Computed values

Compound & Space group & Method & Result \\
\hline
AgGaS2 & C222 & DFT (r2SCAN) & magnetization M 0.00 μ_B/atom \\
tetragonal AcSTe & I4/mmm, #139 & DFT (r2SCAN) & ΔE$_{f}$ -1.91 eV atom⁻¹ \\
orthorhombic FLaO$_{5}$Ti$_{2}$ & Pnma, #62 & DFT (r2SCAN) & ΔE$_{f}$ -3.63 eV atom⁻¹ \\
Li4PdPt3H4 & P4mm & vdW-DF-cx & volumetric mass density 10.45 g/cm^3; energy relative to competing phases 31 meV/atom; DOS at the Fermi level 0.17 per eV per atom \\
tetragonal AgSc$_{2}$Tc & P4/mmm, #123 & DFT (r2SCAN) & room-temperature resistivity 16.6 micro-ohm cm \\
Mg2ZnBN3 & P63/mmc & r2SCAN+rVV10 with independent particles and HSE06's gap, at long wavelengths & long-wavelength birefringence in the independent-particle approximation 0.039; zero-frequency IPA refractive index n(0) 2.08 \\
monoclinic CdO$_{6}$TaV & Cm, #8 & r2SCAN+rVV10 & ΔE$_{f}$ -2.53 eV atom⁻¹ \\
CsLiCl2 & P4/nmm & r2SCAN+rVV10 & atomic volume 27.7 A^3/atom \\